Computed values

With PBE0-D3(BJ)//ωB97X-D3(BJ), we obtain for the gas-phase insertion reaction of SiHCl with GeCl4 giving GeCl3SiHCl2 (remark: the same calculation in ωB97M-V missed its lab check on activation energies) an activation enthalpy ΔH‡ at 298 K for the singlet pathway from isolated reactants of -15.2 kJ/mol.
Calculations on the reaction Ni(tmeda)* → Ni* + tmeda* on Si-terminated NiSi2(111) precovered with 5.2 Cl per nm² (1.15 nm² cell, tmeda: tetramethylethylenediamine) with rev-vdW-DF2 yield a length of the breaking Ni-N bond in the transition state of 3.29 Å, an imaginary frequency of the transition state (magnitude, rigid slab) of 39 cm^-1, a net Bader charge on the adsorbate in the activated complex of 0.00 e and a ΔE_ZPE‡ for the forward reaction of -0.08 eV.
With r2SCAN ΔSCF on r2SCAN+rVV10 geometries, we obtain for a surface Cu atom (bonded to O, and to S of the adsorbate; 0.6 Å below the adsorbate-free surface's top heavy atom) beside intact adsorbed EtSH on clean Cu2O(111) surface (adsorbate coverage of 0.81 per nm²) (remark: its lab check passed, but had no case like this; another termination may be more stable; the surface is metastable, as it has a lower form; less sure for a transition metal in a compound) a Cu 2p3/2 relative binding energy (substrate line set to zero) of 0.82 eV, a Cu 2p3/2 core-level shift excluding final-state screening, relative to the same line of the substrate of 0.37 eV and a final-state contribution to the Cu 2p3/2 core-level shift relative to the substrate peak of 0.45 eV.
Calculations on the Sc_Hf-V_O associate in HfZrO4 (HZO) [#7] (on the O sublattice with 2 Hf and 2 Zr neighbours, average bond length 2.19 Å, total magnetization 0 μB for q = -1 and 1 μB for q = -2) with HSE (remark: the pair isn't bound at some charges) yield a (-1/-2) CTL above the VBM of 5.33 eV and a (-1/-2) CTL below the CBM of 0.29 eV.